First-principles data

Within r²SCAN, tetragonal FePdPt2 [P4/mmm] (uniaxial [110] strain of +0.75%) is found to have a density of states N(E) averaged over approximately EF ± 0.2 eV of 0.653 states/eV per atom, a maximum local spin moment of 3.571 μ_B, an E_strain of 0.584 meV per atom and a uniaxial stress (+ tensile, − compressive) of 1.732 GPa. cubic NbMnRuIr [F-43m] ((111) in-plane biaxial strain of -0.5%) was studied in HSE, where its density of states N(E) averaged over approximately EF ± 0.2 eV equals 0.118 states/eV per atom, its spin polarization near the Fermi level equals -15.05 %, its maximum local spin moment equals 4.274 μ_B, its E_strain equals 1.109 meV per atom and its direction-averaged in-plane stress σip (positive for tension) equals -2.390 GPa.